Compound  System  Functional  Remark  Average Ge 2p binding-energy shift in the initial-state approximation, referenced to the mean of the interior Ge atoms [eV]  Lowest initial-state shift ΔEB of the Ge 2p level relative to its mean in the interior of the germanium [eV]  Initial-state Ge 2p binding energy shift (maximum value, zero at the mean line inside the Ge) [eV]
nitrided GeO2 layer on (001)-oriented Ge  model's 2 Ge atoms bonded to three Ge and one N in the Ge in a stack  PBEsol on HSE06 geometries  atoms' shifts narrowly missed their lab check; one small model of the interface  0.03  -0.17  0.22